Simulation summary

Compound & Symmetry & Functional & Remark & ρ$_a$(673 K), phonon-limited [micro-ohm cm] & Electron-phonon resistivity at 673 K along [001] [micro-ohm cm] & Orientationally averaged phonon-limited resistivity at 673 K [micro-ohm cm] \\
\hline
Cu$_2$LaSi$_2$ & I4/mmm, tetragonal & r2SCAN + spin-orbit coupling + Boltzmann transport & the same calculation in r2SCAN missed its lab check & 31.4 & 29.5 & 30.7 \\